Calculated properties

According to transition-state theory on rev-vdW-DF2//r²SCAN+rVV10, tricarbonyl(trimethylenemethane)ruthenium adsorbed on a full inhibitor layer of acetic acid (bound by AcOH + OH* → C2H3O2* + H2O; 3.8 per nm²) on disordered RuO2 layer on Ru(0001), with 3.8 OH per nm² (a model of ruthenium's native oxide) (1.57 nm² periodic slab model) (remark: not checked against measurements; its electronic state is in doubt; one patch of a glass that a learned potential made; with estimated vibrations) has an Arrhenius desorption activation energy of the intact molecule at 250 °C of 0.62 eV, a log10 of the first-order rate constant for molecular desorption in s⁻¹ at 150 °C of 10.1, a log10 of the first-order rate constant for molecular desorption in s⁻¹ at 250 °C of 11.6 and a log10 of the first-order rate constant for molecular desorption in s⁻¹ at 350 °C of 12.5.
According to transition-state theory on optB88-vdW//r²SCAN+rVV10, bis(ethylcyclopentadienyl)ruthenium adsorbed on bare WC(0001), ending in W (0.88 nm² periodic slab model) (remark: not checked against measurements; crowded by its periodic images; the adsorbed molecule has a nearly broken bond) has an Arrhenius desorption activation energy of the intact molecule at 250 °C of 3.07 eV, a log10 of the first-order rate constant for molecular desorption in s⁻¹ at 150 °C of -17.7, a log10 of the first-order rate constant for molecular desorption in s⁻¹ at 250 °C of -10.7, a log10 of the first-order rate constant for molecular desorption in s⁻¹ at 350 °C of -6.0 and a log10 of the first-order rate constant for molecular desorption in s⁻¹ at 450 °C of -2.6.